Computed values

DFT (r2SCAN) gives Zn2VAsO7 [C2/m] (C2/m ordering, 0% unlike pairs) (remark: doubtful: it includes the strain energy of another functional's geometry) a relative energy vs. Cm ordering of 11.48 meV per atom.
PBE0 gives SnGeSb2Te5 [P1] (P1 ordering, 56% unlike pairs) (remark: doubtful: it includes the strain energy of another functional's geometry) a relative energy vs. Cm ordering of -1.548 meV per atom.
revPBE predicts that Ge2BiSbTe5 [P1] (P1 order with 56% unlike pairs) (remark: doubtful: it includes the strain energy of another functional's geometry) has a relative energy vs. Cm ordering of -4.925 meV per atom.
DFT-PBE predicts that Sn2Sb2Te5 [P-1] (P-1 order with 39% unlike pairs) (remark: doubtful: it includes the strain energy of another functional's geometry) has a relative energy vs. Cm ordering of 4.451 meV per atom.
DFT-PBEsol predicts that InGaAlSb3 [P1] (Imm2 order) has a relative energy vs. Cm ordering of 0.154 meV per atom.
PBE+D3(BJ) gives MgCd2HgS4 (magnesium cadmium mercury sulfide) [P1] (P1 ordering, 56% unlike pairs) (remark: doubtful: it includes the strain energy of another functional's geometry) a relative energy vs. Cm ordering of -0.442 meV per atom.
DFT-PBEsol gives GaAlAs2 (gallium aluminum arsenide) [Pmn21] a relative energy vs. Cm ordering of -0.209 meV per atom.
DFT (r2SCAN) predicts that Zn4S2SeTe [P1] (P1 ordering, 58% unlike pairs) (remark: doubtful: it includes the strain energy of another functional's geometry) has a relative energy vs. Cm ordering of 6.232 meV per atom.
DFT (LDA) gives Cd2VAsO7 [C2/m] (C2/m ordering, 0% unlike pairs) a relative energy vs. Cm ordering of 10.93 meV per atom.
WC predicts that ScInN2 (scandium indium nitride) [C2/m] (remark: doubtful: it includes the strain energy of another functional's geometry) has a relative energy vs. Cm ordering of -7.073 meV per atom.
MACE-MPA-0 (machine-learned potential) predicts that Mg4Zn3O7 (magnesium zinc oxide) [C2/m] (C2/m ordering, 43% unlike pairs) has a relative energy vs. Cm ordering of 1.822 meV per atom.
rSCAN predicts that HfTaC2 (hafnium tantalum carbide) [C2/m] (P4/mmm configuration) (remark: doubtful: it includes the strain energy of another functional's geometry) has a relative energy vs. Cm ordering of 14.73 meV per atom.